Calculated properties

When a surface In atom (bonded to 5 O; 1.5 Å below the adsorbate-free surface's top heavy atom) beside the adsorbed product of the step O-GaMe2* + H2O → O-GaMe(OH)* + CH4 (earlier: GaMe3 binds at O-H and loses Me as CH4) on surface-hydroxylated bixbyite-structured In2O3(111) bearing 3.4 bridge-bonded OH per nm² (coverage 0.56 per nm²) is calculated with HSE06 ΔSCF on r²SCAN+rVV10 geometries (remark: its lab check passed, but had no case like this; the product may have lower forms), the ΔBE(In 3d5/2) vs. the substrate peak is 0.56 eV.